## amorphous SiO2 with 4.1 OH per nm², reaction O-H* + SiMe(OMe)3 → O-SiMe(OMe)2* + MeOH (first ligand exchange), 1.45 nm² cell
rev-vdW-DF2//r2SCAN+rVV10 results
remark: not checked against measurements; one patch of a glass that a learned potential made
adsorption energy E_ads of the reactant (negative = exothermic): -1.22 eV
ΔE_rxn (separated reactants → separated products): -0.79 eV
overall reaction energy at the most favourable site found (isolated reactants → isolated products): -0.89 eV
ΔE_rxn from separated reactants to products still adsorbed on the surface: -1.14 eV
ΔE_des (gaseous product): 0.35 eV

## clean Ge(001)-(2×1) surface with Si as the topmost atomic layer, reaction SiH2Cl2(g) → SiHCl2* + H* (dissociative adsorption) at the two atoms of one dimer (bare Si and bare Si), 2.56 nm² surface cell
RPBE//r2SCAN+rVV10 results
remark: not checked against measurements
E_ads before reaction (negative = bound): 0.39 eV
reaction energy from separated reactants to product: -1.60 eV